Sc-Au-Zn-Sn compound Sc₃Au₃Zn₂Sn in #38 by PET-MAD-S 1.6 (machine-learned potential) (remark: doubtful: the cell and its end members may not have kept one structure) => energy of mixing from ScAuSn and ScAuZn in the P-62m structure -22.70 meV/atom